Computed values

We ran rev-vdW-DF2 on N$_2$H$_4$ on F/Mo(321) at an F precoverage of 10.8 atoms/nm² (1.11 nm² cell) (remark: the layer rearranges into a higher form than its reference, and a lower one may exist) and found that its closest N(ads)–Mo(surf) contact is 2.29 Å, its d(N–H) in the adsorbate is 1.03 Å and its intra-adsorbate N–N bond length is 1.46 Å.